First-principles data

compound & symmetry & system & functional & remark & result & lab value \\
\hline
Cs$_2$Tl$_3$Cl$_5$ & C2/m & - & optB88-vdW & - & conduction-band effective mass 0.89 m_0 & - \\
AgPS & Pnma & (100) surface, 17.7 Å film & DFT-HSE06 & - & calculated lowest direct band-gap energy E$_{dir}$ 1.034 eV & - \\
Sc3As2S & P-3m1 & (10-10) surface, 6.5 Å film & DFT-r2SCAN & - & mean NN distance 2.527 Å; separation of the film's two opposite outermost atomic planes 5.545 Å; separation of the closest pair of atoms 2.466 Å & - \\
stannite copper cadmium tin selenide & - & $\mathrm{Ge_{Sn}}$, 1 of 4 replaced & DFT-r2SCAN & - & ΔE$_{sub}$ 0.33 eV & - \\
Y$_4$AgAl$_3$ & - & (110) thin film, ≈10 Å thick, Al → Cd substitution at the outermost Al sites & DFT-PBEsol & - & workfunction 3.57 eV & - \\
Sc$_3$Pd$_2$AlGa$_3$ & P-6 & - & SevenNet-0 (machine-learned potential) & - & bulk modulus B$_0$ 84 GPa & - \\
diniobium carbide(10-10) surface & P-3m1 & 10.8 Å thick & DFT-r2SCAN & - & D(E) averaged from about 0.2 eV below to about 0.2 eV above E$_F$ 0.568 states/eV per atom & - \\
LiNbO3-type magnesium titanate & R3c & $\mathrm{Sb_{Ti}}$, 1 of 8 replaced & DFT-HSE06 & doubtful: a hybrid seldom loses a moment, so this one has probably kept a false state from its start & calculated widest gap in the density of states around E$_F$ 4.276 eV; calculated HOMO-LUMO energy gap ΔE$_{HL}$ 0.000 eV; total spin magnetic moment of the cell 0.000 μB; maximum local spin moment 0.000 μB & undoped MgTiO3 (geikielite, R-3): band gap = 3.7 eV \\
HfGe$_2$BiO$_8$ & - & (100) thin film, ≈10 Å thick, O → S substitution at the outermost O sites & DFT-PBEsol & - & workfunction 6.18 eV & - \\
PtPd$_3$Au$_2$ & P4/mmm & neutral $\mathrm{Pd_{Au}}$, 24-atom host supercell & r2SCAN-L & - & D(E) averaged from about 0.4 eV below to about 0.4 eV above E$_F$ 1.180 states/eV per atom & - \\
Y3Ru2Zn & P4/mmm & - & DFT-PBEsol & - & D(E) averaged from about 0.2 eV below to about 0.2 eV above E$_F$ 0.621 states/eV per atom & - \\
FeIrCo$_4$(110) surface & Pmmm & 6.2 Å thick & HSEsol & not the ground state; doubtful: it includes the strain energy of another functional's geometry & surface energy σ 2.43 J/m2 & - \\